Simulation summary

Pt2Ag in P21/m, (100) surface, 8.1 Å film by hybrid DFT (HSE06) => density of states within about 0.2 eV of the Fermi energy 0.777 states/eV per atom
Pd8Cd3Ga in P1 by optPBE-vdW => density of states within about 0.4 eV of the Fermi energy 0.385 states/eV per atom
AlVO4 in F-43m, #216, P at the O position (P_O), 1 of 16 replaced by DFT (r2SCAN) => computed energy separation between the highest filled and lowest empty states 1.496 eV
In3Ga3As2Sb4 in Pmm2, Cd substituting for Ga (site 1 of 3), 1 in 6 by DFT (PBEsol) => computed energy separation between the highest filled and lowest empty states 0.000 eV
Ru4Pt in P6_3/mmc, #194 by rMS-RPBEl => density of states within about 0.2 eV of the Fermi energy 0.940 states/eV per atom
Zr3SSe4Te in P3m1, #156, P at the S position (P_S), 1 of 4 replaced by rVV10 (remark: doubtful: the average over energy may be far from the value at the Fermi level itself, and can even change the other way) => density of states within about 0.4 eV of the Fermi energy 0.175 states/eV per atom
GdCoBC in Cc, #9 by hybrid DFT (HSE06) => net spin moment 2.04 Bohr magnetons per atom
ordered Mg0.25Cd0.625Zn0.125S in Cm, #8 by DFT (r2SCAN) => unit-cell edge length a 15.05 Å, length of lattice vector b 4.074 Å, cell length c 14.14 Å
ordered Si0.5Ge0.3Sn0.2 in Imm2, #44, neutral Ge on the Sn site (Ge_Sn) (next to 2 Ge and 2 Si), 30-atom cell, μi = μi(pure element) by DFT (r2SCAN) => energy of formation -0.30 eV
ordered SnMoS2.5Se1.5 in Cm, #8 by r²SCAN+D3(BJ)-ATM => electron effective mass m* 1.47 mₑ
ordered Hg0.6Zn0.4Te in Imm2, #44 by HSE12 => computed direct gap Eg,dir 0.928 eV, direction-averaged hole mass mh (harmonic mean) 0.153 mₑ
Fe4Pt3Ni in P4/mmm, #123, (110) surface, t_film = 7.5 Å by DFT (r2SCAN) => WF 4.84 eV